Calculated properties

According to r2SCAN+U, MgMn2O4 (space group Cc) has a Pugh's ductility index (B/G) of 2.56, a longitudinal wave velocity of 7.55 km s⁻¹, a shear sound velocity of 3.83 km s⁻¹, a mean acoustic wave velocity of 4.29 km s⁻¹, a Debye temperature T$_{D}$ of 579 K and a κ$_{ph}$,min of 1.7 W/(m·K).

At the r²SCAN level, Sc$_{4}$Rb$_{2}$O$_{7}$ (space group #162) shows a Pugh's ductility index (B/G) of 2.09, a longitudinal wave velocity of 6.61 km s⁻¹, a shear sound velocity of 3.57 km s⁻¹, a mean acoustic wave velocity of 3.99 km s⁻¹, a Debye temperature T$_{D}$ of 486 K and a κ$_{ph}$,min of 1.3 W/(m·K).

According to r²SCAN, YInB$_{2}$O$_{6}$ (space group #148) has a Pugh's ductility index (B/G) of 2.40, a longitudinal wave velocity of 7.22 km s⁻¹, a shear sound velocity of 3.74 km s⁻¹, a mean acoustic wave velocity of 4.19 km s⁻¹, a Debye temperature T$_{D}$ of 557 K and a κ$_{ph}$,min of 1.6 W/(m·K).

At the r²SCAN level, In$_{4}$AgY$_{5}$ (space group #123) (remark: metallic, and in good metals electrons carry most of the heat) shows a Pugh's ductility index (B/G) of 2.21, a longitudinal wave velocity of 3.96 km s⁻¹, a shear sound velocity of 2.10 km s⁻¹, a mean acoustic wave velocity of 2.35 km s⁻¹, a Debye temperature T$_{D}$ of 236 K and a κ$_{ph}$,min of 0.52 W/(m·K).